compound & symmetry & case & functional & remark & result & measured \\
\hline
Ti3MoCo2 & P4/mmm & - & SevenNet-0 (machine-learned potential) & - & average volume per atom 14.1 Å³/atom & - \\
Zr4Cu & I4/mmm & at the lattice parameters of Zr4Ag & DFT-r2SCAN & - & resistivity ρ at 300 K 102.2 μΩ-cm & - \\
MgCdSeS & I41md & - & DFT-PBEsol & - & longitudinal wave velocity of the polycrystalline aggregate 4.978 km s⁻¹; aggregate shear-wave velocity VS 2.785 km s⁻¹; Debye temperature from elastic constants 339.9 K & - \\
RbKS5 & Cm & at 4.5 GPa & r²SCAN+SOC & - & average volume per atom 24.1 Å³/atom & - \\
SrAg2GaGe & I4mm & - & DFT-HSE06 & - & bulk modulus K 60 GPa & - \\
LiSbS & P21/m & - & DFT-PBEsol & - & average volume per atom 22.7 Å³/atom & - \\
MgPd2Ga & Cmcm & - & HSEsol & - & electronic density of states near the Fermi level (within about 0.2 eV) 0.316 states/eV per atom & - \\
Cd4S3Se & Pmm2 & - & Stillinger-Weber (force field) & without LO-TO splitting & highest optical phonon frequency at Γ 375 cm-1 & - \\
SrN3I & P21/m & - & DFT-PBEsol & - & bulk modulus K 35 GPa & - \\
HgInI & F-43m & - & DFT (LDA) & - & directionally averaged hole effective mass (harmonic mean) 0.164 m_e & - \\
BeZn4Se5 & I-4 & - & DFT-r2SCAN & without LO-TO splitting & highest optical phonon frequency at Γ 456 cm-1 & - \\
orthorhombic zinc germanium nitride & Pna21 & uniaxial strain ∥ [100]: -2% & DFT-r2SCAN & - & largest Zn–ligand distance in the first coordination shell 2.040 Å; average lateral strain 0.512 % & - \\
SrLuCo4Ge4 & Cmmm & - & HSEsol & - & average volume per atom 15.4 Å³/atom & - \\
TiMg2 & P6/mmm & - & DFT-HSE06 & - & formation energy per atom 0.31 eV atom⁻¹ & - \\
TlHTe & P-1 & - & HSE06+D3 & doubtful: two programs disagree under rVV10 & lattice parameter c 10.77 Å & - \\
Si5CGe4 & R3m & -3% uniaxial strain along [0001] & GFN1-xTB (tight binding) & - & electronic density of states near the Fermi level (within about 0.2 eV) 0.052 states/eV per atom; energy difference ΔE with respect to the unstrained lattice 8.670 meV atom⁻¹; uniaxial stress σ (positive in tension) -4.509 GPa & - \\
RbKAlF5 & Pmmm & - & TM & - & formation energy per atom -3.34 eV atom⁻¹ & - \\
Ir3Cu & R-3m & - & DFT-r2SCAN & - & bulk modulus K 311 GPa & - \\
WRuIr2 & Ama2 & - & DFT-HSE06 & - & calculated bandgap energy 0.00 eV & - \\
ordered Ga0.5Al0.5As0.5Sb0.5 & R3m & +4.5% shear deformation between [11-20] and [0001] & DFT-PBEsol & without LO-TO splitting & highest optical phonon frequency at Γ 357 cm-1 & - \\
Ga3AlAs3Bi & R3m & - & GFN1-xTB (tight binding) & - & average volume per atom 26.7 Å³/atom & - \\
Ti2GeC & R3m & - & DFT-PBEsol & - & calculated bandgap energy 0.00 eV & Ti2GeC (MAX phase): band gap 0 eV (metallic, no gap) \\
Sr2Ca2Zn2BiAs3 & Cm & - & PET-OMat-S (machine-learned potential) & - & bulk modulus K 40 GPa & - \\
Ga5BP6 & Pmm2 & - & r²SCAN+D3(BJ)-ATM & - & average volume per atom 18.5 Å³/atom & - \\